HfTiMnFe (No. 99) / r2SCAN / wavelength at the reflectance minimum 560 nm / reflectivity at the dip wavelength 45 %
La4IrPd2 (C2/m) / r2SCAN / wavelength at the reflectance minimum 470 nm / reflectivity at the dip wavelength 41 %
B2 GdZn / r2SCAN / wavelength at the reflectance minimum 400 nm / reflectivity at the dip wavelength 45 %
Zr2B (Cmcm) / r2SCAN / wavelength at the reflectance minimum 470 nm / reflectivity at the dip wavelength 43 %
ordered Mg$_{0.75}$Zn$_{0.25}$Zr$_3$ (No. 123) / r2SCAN / wavelength at the reflectance minimum 440 nm / reflectivity at the dip wavelength 51 %
CaNiCN (No. 129) / r2SCAN / wavelength at the reflectance minimum 610 nm / reflectivity at the dip wavelength 31 %
YIrGe (No. 129) / r2SCAN / wavelength at the reflectance minimum 740 nm / reflectivity at the dip wavelength 39 %
Sc3Pd2 (P4/mbm) / r2SCAN / wavelength at the reflectance minimum 430 nm / reflectivity at the dip wavelength 35 %
ScNb4Ru5 (P4/mmm) / r2SCAN / wavelength at the reflectance minimum 720 nm / reflectivity at the dip wavelength 51 %
CaNi$_2$Ge (No. 194) / r2SCAN / wavelength at the reflectance minimum 530 nm / reflectivity at the dip wavelength 42 %
SmCoSi2 (Cmcm) / r2SCAN / wavelength at the reflectance minimum 430 nm / reflectivity at the dip wavelength 39 %
CaLa$_3$Au$_4$ (No. 139) / r2SCAN / wavelength at the reflectance minimum 400 nm / reflectivity at the dip wavelength 22 %
La$_4$YSc$_3$Se$_8$ (No. 166) / r2SCAN / wavelength at the reflectance minimum 420 nm / reflectivity at the dip wavelength 9 %
Ag$_6$AlF$_8$ (No. 164) / r2SCAN / wavelength at the reflectance minimum 720 nm / reflectivity at the dip wavelength 1 %
Sc6Ru5Sb (Immm) / r2SCAN / wavelength at the reflectance minimum 480 nm / reflectivity at the dip wavelength 42 %
Mg$_2$Cu$_2$Al (No. 71) / r2SCAN / wavelength at the reflectance minimum 570 nm / reflectivity at the dip wavelength 58 %
tetragonal AgNSc3 (P4/mbm, No. 127) / r2SCAN / wavelength at the reflectance minimum 420 nm / reflectivity at the dip wavelength 30 %
Ni2ZrSi (P63/mmc) / r2SCAN / wavelength at the reflectance minimum 660 nm / reflectivity at the dip wavelength 39 %
Sr2Au3Zn (Fmmm) / r2SCAN / wavelength at the reflectance minimum 620 nm / reflectivity at the dip wavelength 48 %
Ba$_2$NpRuO$_6$ (No. 225) / r2SCAN+U / wavelength at the reflectance minimum 680 nm / reflectivity at the dip wavelength 2 %
La6O5N (C2/m) / r2SCAN / wavelength at the reflectance minimum 430 nm / reflectivity at the dip wavelength 6 %
Ti$_8$Zn$_2$C$_3$N$_3$ (No. 164) / r2SCAN / wavelength at the reflectance minimum 510 nm / reflectivity at the dip wavelength 45 %
ScMgPdGa (F-43m) / r2SCAN / wavelength at the reflectance minimum 460 nm / reflectivity at the dip wavelength 27 %
Sc$_2$Pt$_3$Cu$_4$ (No. 12) / r2SCAN / wavelength at the reflectance minimum 560 nm / reflectivity at the dip wavelength 46 %
Y$_4$Rh$_7$P$_6$ (No. 229) / r2SCAN / wavelength at the reflectance minimum 660 nm / reflectivity at the dip wavelength 46 %
Sc$_6$RhPd$_5$ (No. 65) / r2SCAN / wavelength at the reflectance minimum 420 nm / reflectivity at the dip wavelength 23 %
copper germanide (No. 139) / r2SCAN / wavelength at the reflectance minimum 510 nm / reflectivity at the dip wavelength 55 %
ordered IrIn$_{0.5}$Ga$_{0.5}$ (No. 123) / r2SCAN / wavelength at the reflectance minimum 420 nm / reflectivity at the dip wavelength 39 %
Ta$_5$Mo (No. 12) / r2SCAN / wavelength at the reflectance minimum 530 nm / reflectivity at the dip wavelength 46 %
Ti3NbFe4 (P4/mmm) / r2SCAN / wavelength at the reflectance minimum 460 nm / reflectivity at the dip wavelength 48 %
MgTi$_2$Ir$_2$ (No. 127) / r2SCAN / wavelength at the reflectance minimum 420 nm / reflectivity at the dip wavelength 48 %
YMg$_5$Ag (No. 63) / r2SCAN / wavelength at the reflectance minimum 430 nm / reflectivity at the dip wavelength 67 %